First-principles data

Ir-193 Moessbauer spectrometry of intermetallic Ba₃Ir [P6₃/mcm] was studied in r2SCAN+rVV10, where its isomer shift against Ir metal (Ir) equals 3.05 mm/s, its quadrupole splitting (Ir) equals -0.34 mm/s, its field gradient Vzz (Ir) equals -2.18 ×10²¹ V/m² and its field gradient's asymmetry (Ir) equals 0.00.

Within r2SCAN+rVV10, Ir-193 Moessbauer spectrometry of intermetallic Ba₃Sr₂Ir [C2/c] is found to have an isomer shift against Ir metal (Ir) of 2.83 mm/s, a quadrupole splitting (Ir) of 1.76 mm/s, a field gradient Vzz (Ir) of 10.5 ×10²¹ V/m² and a field gradient's asymmetry (Ir) of 0.74.